When a surface Ru atom (bonded to 6 Al and 4 Ru, and to Cl of the adsorbate; level with the adsorbate-free surface's top heavy atom; one of 2 alike) beside intact adsorbed MoO2Cl2 on pristine RuAl (110) facet (surface coverage 1.00 nm⁻²) is calculated with r2SCAN ΔSCF on r2SCAN+rVV10 geometries (remark: its lab check passed, but had no case like this; partly dissociated, with a bond stretched by over 18%; at best metastable, as a reacted form is lower), the Ru 3d5/2 chemical shift referenced to the substrate's own Ru 3d5/2 line is -0.09 eV, the initial-state Ru 3d5/2 chemical shift referenced to the substrate signal is 0.02 eV and the final-state (screening) contribution to the Ru 3d5/2 binding energy shift from the substrate line is -0.11 eV.